Calculations on an O atom (neighbours Ga at 1.80 Å (which has 4 O), Zn at 1.92 Å (4 O), Zn at 1.98 Å (5 O)) in amorphous InGaZnO4 (defect-free, quenched sample 8, 1 eV broadening, energy scale calibrated to ZnO's measured peak) with LAK with a full core hole on r2SCAN geometries (remark: not checked against measurements; a learned potential made the glass) yield a peak cross-section of the O K-edge absorption (1st of 2 peaks) of 0.81 Mb and a peak cross-section of the O K-edge absorption (2nd of 2 peaks) of 0.55 Mb. With r2SCAN+rVV10, we obtain for the reaction O-Hf(NEtMe)3* + H2S → O-Hf(NEtMe)2(SH)* + HNEtMe (co-reactant's ligand exchange; following O-H* + Hf(NEtMe)4 → O-Hf(NEtMe)3* + HNEtMe; the grafted Hf is bonded to one O and one OH of the surface) on silanol-terminated SiO₂(101) in the α-cristobalite structure, αOH = 4.9 OH/nm² (single silanols only) (in-plane supercell area 1.63 nm²) a zero-point correction to the adsorption energy before reaction of 0.07 eV and a zero-point correction to the reaction energy (from the separated reactants to the separated products) of 0.16 eV.